Computed values

Q: What does r2SCAN ΔSCF give for amorphous InGaO_x (In/Ga = 3/1) (free of defects) (remark: such values missed their lab check; a learned potential made the glass)?
A: The change in the mean binding-energy difference O 1s less In 3d (relative to crystalline In2O3, highest of 4 quenched samples) is 0.00 eV and the 1σ dispersion over 4 quenched configurations of the change in the site-averaged BE difference, O 1s minus In 3d is 0.04 eV.

Q: What does LC-ωPBE-D3(BJ)/SMD//B3LYP-D4 give for aqueous-phase scission of the silicon–germanium bond in SiH(GeH3)2-GeH3 (a molecular model for SiGe) by the OH⁻ ion (3 additional explicit water molecules, 1 M etchant, associative mechanism) (remark: this method missed its lab check; the change with temperature is unreliable; ωB97M-V's barriers for Ge and SiGe are far above those from measured etch rates)?
A: The lg(k/s⁻¹) per bond from Eyring theory at 80 °C and c(etchant) = 1 mol/L is 1.9.

Q: What does optB88-vdW//rev-vdW-DF2 give for the reaction BC* → B* + C* on Al/Co-terminated CoAl(110) (remark: the same calculation in rev-vdW-DF2 missed its lab check; the saddle has no imaginary mode on a rigid slab)?
A: The barrier height from the adsorbed reactant to the transition state is 0.83 eV.

Q: What does PBE0-D3(BJ)//ωB97X-D3(BJ) give for the dipolar dissociation (DD) channel e⁻ + LuF3 → F⁻ + [LuF2]⁺ + e⁻ (gas phase) (remark: not checked against measurements)?
A: The minimum energy thermochemically required for the reaction at 0 K is 10.08 eV.

Q: What does rev-vdW-DF2 give for Al(CH3)Br(a) → Al(CH3)(a) + Br(a) on the Al-terminated (110) face of Al3Ti?
A: The Al-Br separation at the saddle point for the dissociating bond is 3.22 Å, the abs(ν_imag) at the TS, rigid slab is 39 1/cm, the net QTAIM charge on the adsorbate in the transition state is -0.73 e and the ZPE correction to E_a,fwd is -0.01 eV.

Task: estimate the r2SCAN meta-GGA result for an O atom (bonded to 3 In and 1 Zn; 3.40 Å from the defect) at an O vacancy (charge 0; the missing O was bonded to 2 In and 1 Zn; nearest metals Zn at 1.7 Å, In at 1.7 Å, In at 2.1 Å, In at 3.2 Å and In at 3.4 Å) in amorphous InZnO_x (In/Zn = 1/1) (remark: such values missed their lab check; a learned potential made the glass).
Answer: ¹⁷O quadrupolar coupling constant C_Q -1.31 MHz and quadrupolar asymmetry parameter η_Q 0.40

Task: estimate the HSE06 on r2SCAN geometries result for a Ga atom (bonded to 5 O; 3.52 Å from the defect) at an O vacancy holding one H (charge -1; as H on metal; the missing O was bonded to 3 Ga; nearest metals Ga at 1.7 Å, Ga at 1.9 Å, Ga at 2.2 Å, Ga at 2.7 Å and Ga at 3.2 Å) in Ga2O3 in the amorphous phase (remark: such values missed their lab check; a learned potential made the glass; metals trap two of the electrons, and in HSE06 such forms are almost never as stable as charge +1).
Answer: NQCC C_Q for Ga-71 -19.4 MHz

Task: estimate the HSE06 on r2SCAN geometries result for Ge-substituted InAs (F-43m, 3.12% Ge occupancy on the As site, 5.6×10²⁰ cm⁻³) (non-SOC calculation, ordered array of charge-neutral dopants, undoped r2SCAN+rVV10 cell parameters) (remark: this method missed its lab check).
Answer: calculated carrier-induced bandgap shift at matched hole density (undoped host, uniform neutralising background) -0.008 eV, increase in the optical gap ΔE_g,opt (undoped host, equal hole density in jellium) 0.382 eV, m*_h,opt of the undoped host at matched carrier density with jellium compensation 0.449 m0 and unscreened ħω_p (undoped host, same hole concentration in jellium) 1.31 eV

Q: What does r2SCAN ΔSCF give for a Ga atom (with a share of the trapped electrons; neighbours O at 1.86 and 1.87 Å; nearest metal Ga at 2.56 Å; 3.53 Å from the defect) at an O vacancy holding one H (charge -1; as H on metal; the missing O was bonded to 1 Ga and 2 Zn; nearest metals Ga at 1.8 Å, Zn at 2.0 Å, Zn at 2.7 Å, Ga at 3.0 Å and Ga at 3.3 Å) in a-InGaZnO4 cooled at a rate of 3 × 10¹² K/s (remark: not checked against measurements; a learned potential made the glass; metals trap two of the electrons, and in HSE06 such forms are almost never as stable as charge +1; includes a lasting rearrangement of the glass; without the cell's charged background, about 0.2 eV higher per unit of positive charge)?
A: The Ga 2p core-level shift (CLS) from the mean Ga binding energy in the pristine film is -0.36 eV.

Task: estimate the rev-vdW-DF2 result for the surface step SiHCl3(ads) → SiCl3(ads) + H(ads) on CsCl-structured RuSi(110) with mixed Ru/Si termination (remark: not checked against measurements).
Answer: reaction energy relative to isolated adsorbed species, without coadsorbate interactions -1.30 eV

Task: estimate the optB88-vdW//rev-vdW-DF2 result for the reaction Ir(acac)(CO)2(g) + 1/2 BH3(g) → Ir(s) + 1/2 BH2OC(CH3)(CHC(CH3)(O))(g) + 2 CHCOH(g) + 1/2 CO2(g) (acac: acetylacetonate) (remark: this method missed its lab check, putting depositions too far uphill).
Answer: electronic contribution to the reaction energy 4.22 eV, reaction free energy at 200 °C with each gas at 1 bar 2.92 eV, reaction free energy at 300 °C with each gas at 1 bar 2.67 eV and reaction free energy at 400 °C with each gas at 1 bar 2.42 eV

Task: estimate the HSE06 hybrid DFT result for substitutional defect Re_W in an unsupported WSi2N4 sheet one monolayer thick (remark: depends on the cell's size; a hybrid suits the metal reservoir poorly; not checked against measurements).
Answer: neutral defect formation energy referenced to hcp Re and bcc W 2.62 eV

Q: What does r2SCAN+rVV10 give for C2H4 adsorbed on bare C54-TiSi2(001) (coverage 0.64 per nm², intact) (remark: the thin slab distorts; the surface is metastable, as it has a lower form)?
A: The Bader net charge on the adsorbed molecule or its fragments is -1.41 e and the work function change upon adsorption is -0.13 eV.

Task: estimate the r2SCAN meta-GGA result for an O atom (bonded to 1 In, 1 Ga and 2 Zn at 1.86 to 2.26 Å) in a-In–Ga–Zn–O with cation ratio In:Ga:Zn = 1:1:2 (defect-free, melt-quenched sample 2) (remark: such values missed their lab check; a learned potential made the glass).
Answer: ¹⁷O quadrupolar coupling constant C_Q -3.47 MHz and quadrupolar asymmetry parameter η_Q 0.63

Task: estimate the PW6B95-D3(BJ)//ωB97X-D3(BJ) result for the reactant complex of the gas-phase reaction Hf(CH3O)(MeCp)2(CH3) + SiH3NHSiH3 → Hf(N(SiH3)2)(CH3O)(MeCp)2 + CH4 (singlet; second reactant: a molecular model of an imide bridge; surface modeled: silicon nitride) (remark: not checked against measurements).
Answer: enthalpy change from the free reactants at 298 K -32.3 kJ mol⁻¹

Task: estimate the r2SCAN-D4//ωB97X-D3(BJ) result for the gas-phase dissociative ionization e⁻ + HfCl4(thf) → HfCl4 + THF⁺ + 2 e⁻ (thf: tetrahydrofuran) (remark: not checked against measurements).
Answer: minimum energy thermochemically required for the reaction at 0 K 9.84 eV